Calculated properties

| Crystal | Symmetry | System | Functional | Frequency of the most intense Raman mode in the 100–400 cm⁻¹ range [1/cm] | Raman efficiency of the most intense line between 100 and 400 cm⁻¹ [10⁻⁹ per cm and steradian] | Total Raman dS/dΩ (non-LO modes, 100–400 cm⁻¹) [10⁻⁹ per cm and steradian] | Area of the most intense Raman band in the 100–400 cm⁻¹ range as a percentage of the full-spectrum area [%] | ω_max(Γ) without LO-TO splitting [1/cm] |
|---|---|---|---|---|---|---|---|---|
| Cl6 Cs2 Th1 | Fm-3m, no. 225 | window: 100 400 | PBEsol | 110 | 342.4 | 464.7 | 74 | 301 |